crystal	symmetry	theory	remark	formation energy referenced to the C2/m phases of In3Se2S2 and Al3Se2S2 [meV/atom]
Al2InSe2S2	Cm	LDA	doubtful: it includes the strain energy of another functional's geometry	31.38